Computed values

compound	symmetry	case	method	result
Hf2PbN	P6_3/mmc	-	SevenNet-0 (machine-learned potential)	second-order elastic constant C44 31.50 GPa; VRH Poisson's ratio 0.371; polycrystalline P-wave velocity 3.814 km/s; transverse acoustic velocity v_T in polycrystalline form 1.726 km/s; Θ_D (elastic) 223.2 K
ordered PtI0.5Br1.5	P1	-2% isotropic strain within the (001) plane	r2SCAN	total (electronic + ionic) dielectric constant 6.8
Pb3S2Se	P-3m1	-	PBEsol	G_Hill 32.14 GPa; VRH-averaged elastic modulus E 81.40 GPa; second-order elastic constant C11 99.12 GPa; second-order elastic constant C12 30.19 GPa; second-order elastic constant C13 45.27 GPa
ordered In0.375Ga0.625Se0.625S0.375	P3m1	+1.5% isotropic strain within the (0001) plane	r2SCAN+D3(BJ)	total energy per atom referenced to zero strain 3.893 meV atom⁻¹; direction-averaged in-plane stress σ_ip (positive for tension) 1.612 GPa